Simulation summary

At the rev-vdW-DF2 level, A15 V3Si shows a minimum Si-V distance of 2.615 angstrom and a minimum V-V distance of 2.339 angstrom.